{"formula": "magnesiochromite (magnesium chromite)", "case": "at T = 600 K", "xc": "r2SCAN+U", "lattice thermal conductivity [W/(m K)]": 24, "isotopically pure lattice thermal conductivity [W/(m K)]": 24, "lattice thermal conductivity in 100 nm grains [W/(m K)]": 13, "lattice thermal diffusivity [mm²/s]": 6.6, "isochoric heat capacity [MJ/(m³ K)]": 3.63, "heat capacity weighted anharmonic linewidth percent of frequency": 1.1}